Computed values

Task: estimate the PET-MAD-S 1.6 (machine-learned potential) result for a neutral titanium-on-hafnium antisite in ordered Hf0.5Ti1.5C (P-3m1, no. 164) (36-atom cell, chemical potentials of the pure elements).
Answer: energy of formation -0.08 eV